Simulation summary

With r²SCAN, we obtain for Sc2InAl3Mg3O12 (Cm) (+1.5% biaxial strain in the (001) plane) a volume of 11.1 Å³/atom.

Calculations on Si2CGe (P-6m2, #187) with GFN1-xTB (tight binding) yield a volume of 24.9 Å³/atom.

With GGA-PBE, we obtain for a two-dimensional structure of As2Se3 (arsenic triselenide) a mean distance to the nearest neighbour of 2.678 Å, a height between the outermost atoms of 6.469 Å, a lattice constant a of 3.808 Å and a mean distance from the As site to its 6 nearest neighbours of 2.732 Å.

With PBE+U, we obtain for Na5V2O6 (P-31m, #162) a largest spin moment on one atom of 1.290 μB.

With GGA-PBEsol, we obtain for Sr5As3H (P63/mcm) (remark: doubtful) a mean electron mass of 0.43 m_e.

With HSE, we obtain for a two-dimensional structure of GeBiSbTe4 a calculated band gap of 1.26 eV.

Calculations on In2GaAs2Sb (P-3m1, #164) (-2.4% biaxial strain in the (0001) plane) with r²SCAN (remark: doubtful) yield a density of states within about 0.2 eV of the Fermi level of 0.411 states/eV per atom and an energy relative to the unstrained cell of 9.849 meV/atom.

With PET-OMAD-S (machine-learned potential), we obtain for Zn6SSe5 (Cm, #8) an energy of formation of -0.69 eV/atom.